Simulation summary

pristine monoclinic ZrO$_{2}$($\bar{1}$11), C atom (bonded to 3 H and N; one of 4 alike) of intact adsorbed Zr(NEtMe)4, adsorbed at an areal density of 0.75/nm² by r2SCAN ΔSCF on r2SCAN+rVV10 geometries (remark: its lab check passed, but had no case like this) => core-level C 1s binding energy (from the vacuum level of the adsorbate-free surface, calibrated to one measured line) 290.11 eV
a-HfO$_{2}$/1L-WSe$_{2}$ heterostructure, O atom (bonded to 4 Hf at 2.13 to 2.35 Å; 2.1 Å from the defect's centre; 6.3 Å into the amorphous HfO2 from the interface) at an O vacancy (charge +2; 4.2 Å into the amorphous HfO2 from the interface) in a stack by HSE06 ΔSCF on HSE06+D3(BJ) geometries (remark: atoms' shifts narrowly missed their lab check; one small model of the interface; atoms move off their sites) => core-level O 1s binding-energy shift (relative to the same atom without the defect) 0.57 eV
α-cristobalite SiO$_{2}$(101) with 4.9 Q³ silanols/nm², C atom (in C6H13O3V; bonded to H, O and 2 C) of the adsorbed product of the step O-VO(OiPr)2* + H → O-VO(OiPr)(OCMe2)* + H2 (earlier: VO(OiPr)3 binds at O-H and loses OiPr as iPrOH), adsorbed at an areal density of 0.61/nm² by PBEsol ΔSCF on r2SCAN+rVV10 geometries (remark: not checked against measurements; the product may have lower forms) => core-level C 1s binding-energy shift (relative to C bonded to H, O and 2 C in gaseous VO(OiPr)3) -0.45 eV
rutile GeO$_{2}$, defect pair of silicon at the germanium position and fluorine at the oxygen position (Si$_{Ge}$–F$_{O}$), defect charge +1, point group C2v by DFT (r2SCAN) => bond length Si-O (the shortest at the defect) 1.700 Å, mean distance from F to 2 Ge neighbours (for the defect's F) 2.006 Å, net spin moment 0 μB
corundum (Al$_{2}$O$_{3}$), defect pair of magnesium at the aluminum position and gallium at the aluminum position (Mg$_{Al}$–Ga$_{Al}$), charge +2, spin 3/2, about C1 symmetry, nucleus: O with 4 Al at 1.87 to 2.02 Å, 4.47 Å from the atom with the most spin by hybrid DFT (HSE06) => principal ¹⁷O hyperfine value (smallest in size) 0.97 MHz, principal ¹⁷O hyperfine value (middle in size) 1.07 MHz, principal ¹⁷O hyperfine value (largest in size) -21.3 MHz, core-polarization part of the isotropic ¹⁷O hyperfine coupling 6.15 MHz
reaction Ir(acac)(CO)2* + H* → Ir(CO)2* + Hacac* on Ir(211) precovered with 5.5 H per nm², 1.82 nm² cell, Hacac: acetylacetone (enol), acac: acetylacetonate by harmonic transition-state theory on RPBE//rev-vdW-DF2 (remark: an adsorbed state may be short-lived; the barrier may be too low, as DFT didn't follow the whole path; DFT didn't follow the whole path; may be too fast, as any rise to the separated fragments isn't counted) => log10 of the forward rate constant in s⁻¹ (200 °C, per site at unit coverages) 4.2, log10 of the forward rate constant in s⁻¹ (300 °C, per site at unit coverages) 5.8, log10 of the forward rate constant in s⁻¹ (400 °C, per site at unit coverages) 6.9
zircon (ZrSiO$_{4}$), defect pair of phosphorus at the silicon position and aluminum at the silicon position (P$_{Si}$–Al$_{Si}$), charge +1, spin 1/2, about Cs symmetry, nucleus: Si with 4 O at 1.63 Å, 3.32 Å from the atom with the most spin by PBEsol on HSE06 geometries (remark: the isotropic part lacks core polarization) => isotropic ²⁹Si hyperfine coupling a 3.31 MHz, axial ²⁹Si hyperfine coupling b (A∥ = a + 2b) -0.21 MHz
N/Mo(110) at a coverage of 1.2 atoms/nm², recoil ejection of N from the surface, single recoil event of 6.955 eV, outermost N knocked outward at 0° to the surface normal, 4 N-Mo bonds to the substrate, 0.84 nm² supercell at 0 K by r2SCAN molecular dynamics => rise of the N (at 5.74 fs) 0.53 Å, rise of the N (at 13.21 fs) 1.06 Å, rise of the N (at 25.07 fs) 1.57 Å, rise of the N (at 41.5 fs) 2.07 Å, rise of the N (at 61.15 fs) 2.53 Å
transition state of the gas-phase ligand exchange NiH(tmeda)Cl + BH3 → NiH2(tmeda) + BH2Cl, singlet path; tmeda: tetramethylethylenediamine by ωB97X-D3(BJ) => magnitude of the imaginary frequency 300 cm-1, Ni-B distance (additional bond between the two reactants) 2.00 Å, Ni-B Mayer bond order (additional bond between the two reactants) 0.51, total Hirshfeld charge on the first reactant's atoms -0.03 e
the product complex of the gas-phase ligand exchange RhCl(PF3)2 + Al(C2H5)3 → Rh(C2H5)(PF3)2 + Al(C2H5)2Cl, singlet by r2SCAN-D4//ωB97X-D3(BJ) (remark: not checked against measurements) => enthalpy at 298 K relative to the separated reactants -204.2 kJ/mol
fluorinated monoclinic HfO2(-111), with 18.3 F per nm², surface F atom (bonded to Hf, and to Al of the adsorbate; 0.1 Å above the adsorbate-free surface's top heavy atom; one of 2 alike) beside reacted AlHMe2 (split into CH3Al (on F) and CH4 (with no bond to the surface)), coverage 0.76 per nm² by HSE06 ΔSCF on r2SCAN+rVV10 geometries (remark: its lab check passed, but had no case like this; the surface is metastable, as it has a lower form; other products may be lower) => core-level F 1s binding energy (from the vacuum level of the adsorbate-free surface, calibrated to one measured line) 693.90 eV
polar orthorhombic (Pca21) Hf0.25Zr0.75O2 with Y on 6.25% of the cation sites and compensating vacancies on 1.56% of the O sites, stress-free, one quasi-random Zr23Hf7Y2O63 cell, uniform polarization reversal with oxygen crossing the cation planes, through Pbcm by r2SCAN+rVV10 (remark: this method missed its lab check; real films switch at far lower fields) => intrinsic coercive field from the path's steepest slope (forward) 16.4 MV/cm, intrinsic coercive field from the path's steepest slope (backward) 15.2 MV/cm
sphalerite ZnTe, tin at the tellurium position (Sn$_{Te}$), q = -2, n$_{def}$ = 1 × 10²⁰ cm⁻³, no scattering by free carriers by HSE06 (partly with r2SCAN force constants) + T-matrix and Boltzmann transport (remark: the same calculation in r2SCAN missed its lab check on dopants that give free carriers; the defect's scattering is probably a little low; the change in the bonds probably reaches beyond the atoms calculated) => lattice thermal conductivity at 300 K (with only the defect's force-constant change) 13.1 W/(m K)
2H-WSe2 (P63/mmc) with Re on 12.5% of the W sites (2.0×10²¹ cm⁻³), bulk layered crystal, periodic array of neutral dopants, at the undoped r2SCAN+rVV10 lattice, site symmetry mm2, no spin-orbit coupling by TASK on r2SCAN+rVV10 geometries (remark: not checked against measurements; another form is close in energy, and other methods may prefer it; its carriers are neither clearly free nor bound) => theoretical mean energy of the Re d level in the gap (above the valence band edge) 1.17 eV, theoretical bottom of the Re d level in the gap (above the valence band edge) 0.690 eV, theoretical top of the Re d level in the gap (above the valence band edge) 1.54 eV, filling of the Re d level in the gap 39 %, share on Re of the Re d level in the gap 38 %
InSb (F-43m) with O on 3.12% of the Sb sites (4.5×10²⁰ cm⁻³), periodic array of neutral dopants, at the undoped r2SCAN+rVV10 lattice, no spin-orbit coupling by LAK on r2SCAN geometries (remark: not checked against measurements; its carriers are neither clearly free nor bound; the conduction band edge is ill-defined) => shift on doping of the lowest level into which the conduction band edge splits -0.847 eV, spectral weight of the lowest level into which the conduction band edge splits 43 %, shift on doping of the second-lowest level into which the conduction band edge splits 0.374 eV, spectral weight of the second-lowest level into which the conduction band edge splits 43 %, shift on doping of the third-lowest level into which the conduction band edge splits 1.253 eV, spectral weight of the third-lowest level into which the conduction band edge splits 8 %
the reaction Ti(N(CH3)2)3Cp(g) + (CH3)3CNH2(g) → TiN(s) + CpH(g) + CH3C(CH2)CH3(g) + 3 CH3NCH2(g) + 5/2 H2(g) by RPBE//rev-vdW-DF2 (remark: this method missed its lab check, putting depositions too far uphill) => electronic reaction energy 2.75 eV, reaction free energy with each gas at 1 bar (200 °C) -1.96 eV, reaction free energy with each gas at 1 bar (300 °C) -2.75 eV, reaction free energy with each gas at 1 bar (400 °C) -3.55 eV
GeO$_{2}$ film on the Ge(001) substrate, Ge atom (bonded to 4 Ge at 2.45 to 2.78 Å; 4.4 Å from the defect's centre; 5.2 Å into the Ge from the interface) at interstitial H (charge -1; 7.8 Å into the Ge from the interface) in a stack by HSE06 ΔSCF (remark: atoms' shifts narrowly missed their lab check; one small model of the interface) => core-level Ge 2p binding-energy shift (relative to the mean line inside the Ge without the defect) -0.80 eV
wurtzite ZnO (P6$_{3}$mc, No. 186), copper at the zinc position (Cu$_{Zn}$), charge state +1, 2 unpaired electrons, free-carrier scattering neglected, defect concentration 1 × 10²⁰ cm⁻³ by PBEsol (partly with r2SCAN force constants) + T-matrix and Boltzmann transport (remark: the same calculation in r2SCAN missed its lab check on dopants that give free carriers; the defect's scattering is probably a little low; leaves out scattering by the defect's spin or reorientation; the change in the bonds probably reaches beyond the atoms calculated; from a small supercell, whose images affect the defect strongly; sensitive to a small gap between the defect's levels) => mean phonon-defect scattering rate (1.5 THz) 5.0 ns⁻¹, mean phonon-defect scattering rate (2 THz) 22 ns⁻¹, mean phonon-defect scattering rate (3 THz) 28 ns⁻¹, mean phonon-defect scattering rate (4 THz) 22 ns⁻¹
Ru (Fm$\bar{3}$m, No. 225), tensile axis ∥ [211], all other σ$_{ij}$ = 0 by DFT-PBEsol (remark: past the first instability in r2SCAN) => true tensile stress (at 21.2% tensile strain) 48.5 GPa, true tensile stress (at 22.5% tensile strain) 46.2 GPa
surface reaction CH$_{4}$(a) → CH$_{3}$(a) + H(a) on Rh(211) at a pre-existing CH$_{3}$ coverage of 7.5 nm⁻², supercell area of 1.07 nm² by rev-vdW-DF2 (remark: not checked against measurements) => reaction energy (each species adsorbed separately) 0.92 eV
unsupported 6-cation-layer Hf$_{0.5}$Zr$_{0.5}$O$_{2}$ (101) slab cleaved from the tetragonal P42/nmc phase, hkl for a, b, c = 3.6, 3.6, 5.2 Å, Hf and Zr on alternating planes, no adsorbates, 1 Ca_Hf and 1 V_O in each 45 Å² surface cell, dopants in the first subsurface cation layer by r2SCAN on r2SCAN+rVV10 geometries (remark: not checked against measurements; the doped film is only metastable) => solution energy (taking up rock-salt CaO and giving off monoclinic HfO2) -1.003 eV per Ca, change on doping in the vacuum-level step (face near the dopants minus far face) -0.91 eV
wurtzite ZnO alloyed with Ca at 25% of the cation sites, (0001) film, in-plane biaxial strain -2%, a single quasi-random Zn$_{36}$Ca$_{12}$O$_{48}$ configuration by r2SCAN+rVV10 => mean Born effective charge of Zn (perpendicular to c) 2.02 e, mean Born effective charge of Zn (along c) 2.07 e, mean Born effective charge of Ca (perpendicular to c) 2.27 e, mean Born effective charge of Ca (along c) 2.33 e, mean Born effective charge of O (perpendicular to c) -2.08 e, mean Born effective charge of O (along c) -2.14 e
an O vacancy with added N near the interface of amorphous HfO2 on amorphous SiO2, 1.2 Å into the amorphous HfO2 from interface 1 by HISS (remark: one site in one model; shallow levels aren't counted; the passivant doesn't stay bonded at the defect; includes a wider rearrangement of the stack; a more oxidized form may be more stable) => stable charge with the Fermi level at the VBM of amorphous HfO2 5 e, stable charge with the Fermi level at the CBM of amorphous HfO2 -1 e
amorphous In-Ga mixed oxide with a molar In-to-Ga ratio of 1:2, O atom (of a hydroxyl; neighbours Ga at 1.91 Å (which has 4 O), In at 2.29 Å (6 O), In at 2.33 Å (6 O); H at 0.991 Å; 0.99 Å from the defect) at interstitial H (charge +1; as a hydroxyl; nearest metals Ga at 2.4 Å, Ga at 2.5 Å, In at 2.5 Å, Ga at 2.6 Å and In at 2.8 Å), 1 eV broadening, energies calibrated against the measured ZnO peak by r2SCAN with half a core hole (remark: not checked against measurements; a learned potential made the glass) => peak cross-section of the O K-edge absorption (1st of 2 peaks) 0.93 Mb, peak cross-section of the O K-edge absorption (2nd of 2 peaks) 1.49 Mb